GdSnAl3 (I4mm) by SevenNet-l3i5 (machine-learned potential) => lowest Γ-point phonon frequency excluding acoustic modes (imaginary reported as negative) -34.94 cm-1